Computed values

According to DFT (r2SCAN), orthorhombic MgCd2S2Te (space group Imm2) has a lowest Γ-point phonon frequency excluding acoustic modes (imaginary reported as negative) of 52.69 cm-1. According to r²SCAN+D3(BJ), LiZn2AlO4 (space group I-42m) has a lowest Γ-point phonon frequency excluding acoustic modes (imaginary reported as negative) of 160.5 cm-1, a mean electronic dielectric constant ε_∞ of 3.300, a zero-frequency electronic refractive index (directional average) of 1.817 and a signed birefringence (n_ε − n_ω) of -0.001. At the DFT (r2SCAN) level, cubic Al3BN4 (space group P-43m) shows a lowest Γ-point phonon frequency excluding acoustic modes (imaginary reported as negative) of 350.2 cm-1, a mean electronic dielectric constant ε_∞ of 4.489, a zero-frequency electronic refractive index (directional average) of 2.119 and a signed birefringence (n_ε − n_ω) of 0.000. According to DFT (r2SCAN), B6P2AsSb3 (space group P3m1) has a lowest Γ-point phonon frequency excluding acoustic modes (imaginary reported as negative) of 68.66 cm-1. At the PET-OMAD-S (machine-learned potential) level, cubic AlBa2SbO6 (space group Fm-3m) shows a lowest Γ-point phonon frequency excluding acoustic modes (imaginary reported as negative) of 134.8 cm-1, an average lattice thermal conductivity at 300 K of 7.592 W/(m·K) and a mean κ_lat of the monoisotopic crystal at T = 300 K of 7.625 W/(m·K). At the MACE-MPA-0 (machine-learned potential) level, NiAgSn8 (space group C222) shows a lowest Γ-point phonon frequency excluding acoustic modes (imaginary reported as negative) of 30.29 cm-1. At the PET-MAD-S 1.6 (machine-learned potential) level, orthorhombic In5PAs2Sb2 (space group Imm2) (strained +3.6% in shear between [100] and [001]) shows a lowest Γ-point phonon frequency excluding acoustic modes (imaginary reported as negative) of 40.29 cm-1. According to DFT (PBEsol), BaSc2Zn2 (space group Cmmm) has a lowest Γ-point phonon frequency excluding acoustic modes (imaginary reported as negative) of -40.69 cm-1.